Simulation summary

gaseous trifluoroacetic acid (CF3COOH), F atom (bonded to C; one of 3 alike), isolated molecule
functional: PBEsol ΔSCF on r2SCAN+rVV10 geometries
F 1s core ionization energy (vacuum-level reference, calibrated using one measured peak): 694.54 eV
F 1s XPS chemical shift referenced to the F atom bonded to H in the free HF molecule: 0.23 eV

Rh2Si in Pnma, Si on Rh's site paired with one Rh vacancy
functional: PBEsol + transition-state theory with r2SCAN vibrations
remark: the same calculation in r2SCAN missed its lab check on diffusion in compounds
base-10 logarithm of the b-axis defect diffusivity in cm²/s at 300 °C: -11.8

surface step CH₃CC* + O* → CH₂CC* + OH* on the (110) face of tungsten
functional: harmonic transition-state theory on rev-vdW-DF2
remark: this method missed its lab check on barriers
log10 of the forward reaction rate per site in s⁻¹ at unit coverages and 200 °C: -4.3
log10 of the forward reaction rate per site in s⁻¹ at unit coverages and 300 °C: -1.3
log10 of the forward reaction rate per site in s⁻¹ at unit coverages and 400 °C: 0.8
log10 of the reverse rate constant in s⁻¹ at 300 °C, per site at unit coverages: 10.8

Al atom inserted into amorphous TiSi₂O₆, Fermi energy at midgap
functional: PBEsol on r2SCAN geometries
remark: not checked against measurements; a learned potential made the glass; the cell was lower at charge +2, which isn't counted
thermodynamically stable charge state: 3 e

pair of neutral Cr and Ge atoms in vacuum, lowest electronic state found, relative to the separated-atom limit
functional: scalar-relativistic r2SCAN
remark: not checked against measurements
energy relative to the separated atoms at R = 2 Å: -0.699 eV
energy relative to the separated atoms at R = 2.2 Å: -1.284 eV

molybdenite (MoS₂) in P6₃/mmc, hexagonal, substitutional As on the Mo site
functional: r2SCAN+rVV10 with HSE06 band edges
remark: this method missed its lab check
most positive stable charge state: 0.00 e

first TS of Si-O cleavage (SiO₂ cluster model Si(OSiH₃)(OH)₂-OSiH₃, etchant HF with H₃O⁺, aqueous), 3 further explicit waters, etchant at 1 mol/L, its parts already together, associative path; at this point: Si-F forms and 3 H transfers
functional: ωB97M-V/SMD//B3LYP-D4
Wiberg bond index of the Si–O bond to the leaving group: 0.74
intrinsic atomic orbital (IAO) charge on the Si center: 1.91 e
intrinsic atomic orbital (IAO) charge of the departing oxygen: -1.01 e
Si-F Wiberg bond order (forming bond): 0.21

bare TiN(100), reaction [C2H3O2]* + Mo(cht)(CO)3 → [C2H3O2]Mo(cht)(CO)2* + CO (Mo(cht)(CO)3 = tricarbonyl(cycloheptatriene)molybdenum) at a full inhibitor layer of acetic acid (bound by AcOH → C2H3O2* + ½ H2; 5.6 per nm²), less one molecule per cell,, 1.78 nm² cell, gas at 10 Pa
functional: transition-state theory on rev-vdW-DF2//r2SCAN+rVV10
remark: not checked against measurements; a spectator ligand has slipped on or left its metal; an unconfirmed saddle; with estimated vibrations
lg(k/s⁻¹) for the reaction starting from the adsorbed state, 250 °C: -12.3

clean mixed-dimer InP(001)-(2×4) surface, reaction H2S(g) → SH* + H* (dissociative adsorption; SH goes to the In atom and H to the P atom) at the two atoms of one dimer (bare In and bare P), slab model with a 2.77 nm² lateral cell
functional: r2SCAN+rVV10
d(S–In) at the TS (bond formed): 2.67 Å
d(H–P) at the TS (bond formed): 1.74 Å
R(S-H) in the transition-state geometry, bond broken: 1.66 Å
lower bound on the imaginary frequency of the transition state: 722 cm-1

Te_ad on free-standing ML GaTe
functional: dielectric-dependent range-separated hybrid r2SCAN
preferred charge state when the Fermi level lies at the middle of the band gap: 0.00 e
maximum stable charge state: 1 e
most negative stable charge state: -1 e

amorphous In-Ga oxide (In:Ga = 2:1), In atom (bonded to 6 O; 3.93 Å from the defect) at an O vacancy (charge +2; the missing O was bonded to 2 In and 2 Ga; nearest metals Ga at 2.2 Å, In at 2.6 Å, In at 2.7 Å, Ga at 2.7 Å and Ga at 3.4 Å)
functional: r2SCAN
remark: such values missed their lab check, which had only other elements; a learned potential made the glass
¹¹⁵In C_Q: 194 MHz
EFG tensor asymmetry: 0.78

gas-phase reaction SnH3(OEt) → SnH3(OH) + C2H4
functional: CCSD(T)//PBE0-D3(BJ)
remark: not checked against measurements
ΔH_298K for the reaction: 50.9 kJ/mol

alpha-GeTe in R3m, Ta on Ge's site
functional: DD-RSH-CAM
remark: a further charge may be stable; this method missed its lab check
lowest stable charge state: 0.00 e

ScSn₂ in I4₁/amd, tetragonal, r²SCAN geometry
functional: HSE06 + Boltzmann transport with a constant mean free path
remark: the same calculation in r2SCAN missed its lab check; so anisotropic that a polycrystal's value can lie far from the mean
apparent carrier density 1/(e·abs(⟨R_H⟩)) at 295 K: 3.36 ×10²² cm⁻³
μ_Hall/ℓ (T = 295 K, MFP ℓ in nm): 1.13 cm²/Vs

the reaction NH3* + Cl* → NH2* + HCl* on Si-terminated C54-TiSi2(111)
functional: r2SCAN+rVV10//rev-vdW-DF2
remark: not checked against measurements
ΔE_rxn (species adsorbed separately): 0.75 eV

amorphous In-Ga-Zn oxide (In:Ga:Zn = 4:1:1), O atom (bonded to 4 In; 2.70 Å from the defect) at an O vacancy holding one H (charge +1; as H on metal; the missing O was bonded to 3 In and 1 Ga; nearest metals In at 2.2 Å, In at 2.2 Å, In at 2.3 Å, Ga at 2.4 Å and In at 3.1 Å)
functional: r2SCAN
remark: such values missed their lab check; a learned potential made the glass
¹⁷O NMR quadrupolar coupling parameter C_Q: -2.28 MHz
EFG tensor asymmetry: 0.51

gaseous SiH3CH3, 10 Pa in 100 Pa of N2
functional: unimolecular rate theory on CCSD(T)//PBE0-D3(BJ)
remark: the same calculation in ωB97M-V missed its lab check on main-group rates
log10(k_tot/s⁻¹) for one-step unimolecular decomposition at 100 °C: -22.3
log10(k_tot/s⁻¹) for one-step unimolecular decomposition at 200 °C: -14.6
log10(k_tot/s⁻¹) for one-step unimolecular decomposition at 300 °C: -9.5
log10(k_tot/s⁻¹) for one-step unimolecular decomposition at 400 °C: -6.0
temperature at which the overall one-step unimolecular dissociation rate reaches 0.01 s⁻¹: 565 °C

the gas-phase reaction Si2H6 → SiH4 + SiH2
functional: PBE0-D3(BJ)//ωB97M-V
remark: the same calculation in ωB97M-V missed its lab check on main-group barriers; the saddle lies below the separated products
activation enthalpy ΔH‡ at 298 K, one step: 172.1 kJ/mol

sinoite (Si₂N₂O), N on the O site, charge 0, spin 1/2, about Cs symmetry, nucleus: Si with 1 O at 1.62 Å and 3 N at 1.72 Å, 4.17 Å from the atom with the most spin, mean of 2 alike
functional: HSE06
∫(ρ↑ − ρ↓) dV over the atom's Voronoi cell: 0.003 electrons
net s-electron spin within the atom's projector augmented-wave sphere: 0.001 electrons
N_p↑ − N_p↓ in the atom's PAW sphere: 0.001 electrons
d contribution to the site's PAW-sphere spin magnetisation: 0.001 electrons

gaseous SiO2, name: silicon dioxide
functional: PBE0-D3(BJ)//ωB97X-D3(BJ)
remark: not checked against measurements
EA_vert: 1.55 eV
adiabatic electron affinity (AEA): 2.13 eV
vertical detachment energy of the anion: 2.91 eV

Cu₂O in Pn3̄m, cubic, substitutional N on the O site
functional: DD-RSH-CAM
remark: this charge state isn't settled
d_NN(N–Cu) at q = +1: 1.82 Å
off-center displacement of N (charge state +1): 0.02 Å
d_NN(N–Cu) at q = 0: 1.81 Å
off-center displacement of N (charge state 0): 0.02 Å
d_NN(N–Cu) at q = -1: 1.81 Å
off-center displacement of N (charge state -1): 0.01 Å

an isolated pair of neutral Co and Ni atoms, lowest electronic state found
functional: scalar-relativistic r2SCAN
HOMO energy at 0.6 Å: -4.94 eV
HOMO energy at 0.7 Å: -5.11 eV
HOMO energy at 0.8 Å: -5.33 eV
HOMO energy at 0.9 Å: -5.17 eV
HOMO energy at 1 Å: -4.33 eV
HOMO energy at 1.1 Å: -4.10 eV

gaseous Rh(NMe2)2, name: bis(dimethylamido)rhodium
functional: ωB97M-V//ωB97X-D3(BJ)
remark: a ground state's spin is unsure; spin-contaminated
Rh 4d weight in the excess-electron MO of the relaxed anion: 52 %
Rh 5s weight in the excess-electron MO of the relaxed anion: 36 %
N 2p weight in the excess-electron MO of the relaxed anion: 9 %
r_rms of the extra electron's orbital in the relaxed anion: 1.7 Å

rutile TiO2 with 2 Al for Ti and 1 O vacancy in 8 formula units, lowest arrangement found, (001) film at +1% biaxial strain, space group Cm, the ideal rutile cell's axes a ≤ b, single domain at 0 K and fixed strain
functional: r2SCAN+rVV10 with PBEsol's Born charges and ε∞
remark: this method missed its lab check; undoped rutile TiO2 comes out much too soft
average static permittivity ⟨ε_s⟩: 42.4
out-of-plane static dielectric constant: 70.2
static dielectric constant along a: 28.5
static relative permittivity along the b axis: 28.5
static relative permittivity along the c axis: 70.3